Simulation summary

optB86b-vdW predicts that orthorhombic ordered Hf0.5Zr0.5B [Amm2] (remark: doubtful: it includes the strain energy of another functional's geometry) has an energy of mixing from HfB and ZrB in the Cmcm structure of 3.292 meV/atom.
MACE-MPA-0 (machine-learned potential) predicts that rhombohedral RbK2ScBr6 (rubidium potassium scandium bromide) [R3] has a formation energy of -1.91 eV per atom.
DD-r2SCANH predicts that cubic Ca2ScNbO6 (calcium scandium niobium oxide) [Fm-3m] has a computed band gap of 5.01 eV.
PBEsol+D3(BJ) predicts that Hg2Ge2P3As [C2] has a formation energy of 0.04 eV per atom.
PET-MAD-S 1.6 (machine-learned potential) predicts that rhombohedral intermetallic WNb [R3] has a volume of 17.2 Å³ per atom.
DFT-PBEsol gives triclinic CrWCl5F [P1] (remark: not the ground state) a density of 4.556 g/cm³, a mean distance to the nearest neighbour of 2.234 Å, a lattice constant a of 5.803 Å, a lattice constant b of 5.809 Å, a lattice constant c of 6.215 Å and a mean distance from F to its 2 nearest neighbours of 2.030 Å.
DFT-PBEsol gives Hg2Cd3S2Te3 [R3m] a formation energy of -0.31 eV per atom.
LAK predicts that cubic intermetallic ScRhNiCu [F-43m] (remark: doubtful: the average over energy may be far from the value at the Fermi level itself, and can even change the other way) has a density of states within about 0.2 eV of the Fermi level of 0.573 states/eV per atom.
DD-PBE0 gives Na3WO3F3 [R3] (+2.4% uniaxial strain along [0001]) a computed smallest direct gap of 8.762 eV.
SOGGA gives monoclinic intermetallic Pd4AuSn [C2/m] ([001] axis strained uniaxially by -0.75%) a density of states within about 0.2 eV of the Fermi level of 0.430 states/eV per atom, an energy relative to the unstrained cell of 0.417 meV/atom and a uniaxial stress, positive in tension of -1.139 GPa.
HSE12 predicts that rhombohedral intermetallic Pd3Cd [R-3m] has a volume of 16.0 Å³ per atom.
DFT-PBEsol predicts that orthorhombic intermetallic Mn2Fe2InGa3 [Fmmm] (remark: not the ground state) has a volume of 13.4 Å³ per atom.
DFT-PBEsol predicts that zinc-blende BeS [F-43m] (-2% biaxial strain in the (111) plane) has an energy relative to the unstrained cell of 9.074 meV/atom and a mean in-plane stress, positive in tension of -5.029 GPa.
DFT-PBEsol predicts that trigonal CsGaSbH [P3m1] (remark: doubtful: two programs disagree under PBEsol) has a mean electronic relative permittivity of 9.995 and a long-wavelength refractive index (mean over directions) of 3.162.
DFT-PBEsol predicts that Sn2Ge3C [P3m1] (+2.4% biaxial strain in the (10-10) plane) has a density of states within about 0.2 eV of the Fermi level of 0.129 states/eV per atom, an energy relative to the unstrained cell of 11.41 meV/atom and a mean in-plane stress, positive in tension of 3.224 GPa.
DFT-PBEsol predicts that tetragonal W2GaSi3 (tungsten gallium silicide) [P4mm] has a density of states within about 0.2 eV of the Fermi level of 0.321 states/eV per atom, a shear modulus (Hill average) of 156.3 GPa, a Young's modulus (Hill average) of 377.6 GPa, an elastic constant C11 of 329.4 GPa, an elastic constant C12 of 185.0 GPa and an elastic constant C13 of 116.5 GPa.
DFT-r2SCAN gives rhombohedral Be3MgS2Se2 [R3m] a lowest optical phonon at the zone centre (negative if imaginary) of 52.72 cm⁻¹, a mean electronic relative permittivity of 5.003, a long-wavelength refractive index (mean over directions) of 2.237 and a birefringence (extraordinary less ordinary index) of 0.006.
DFT-PBEsol gives monoclinic ordered K0.4Li0.6I [C2/m] (+1.8% [001]/[010] shear strain) (remark: without LO-TO splitting) a highest zone-center phonon of 317 cm⁻¹.
DFT-r2SCAN gives hexagonal KCdP (potassium cadmium phosphide) [P-6m2] a density of 3.580 g/cm³, a mean distance to the nearest neighbour of 2.883 Å, a lattice constant a of 4.382 Å, a lattice constant c of 5.091 Å and a mean distance from the K site to its 12 nearest neighbours of 3.589 Å.
PET-OMAD-S (machine-learned potential) predicts that tetragonal LaTi2Si2C [P4/mmm] (remark: without LO-TO splitting) has a highest zone-center phonon of 557 cm⁻¹.
DFT-PBEsol gives orthorhombic lanthanum gallium oxide (remark: without LO-TO splitting) a highest zone-center phonon of 682 cm⁻¹.
HISS predicts that trigonal Cd3Hg3Se5Te [P3m1] (-1.5% isotropic strain within the (10-10) plane) has a volume of 29.1 Å³ per atom.
HSE06+D3 gives rhombohedral TaSe2H [R3m] a computed smallest direct gap of 2.783 eV.
HSE06+D3(BJ) gives monoclinic Hf2TaWS4Se4 [C2/m] a computed band gap of 0.00 eV.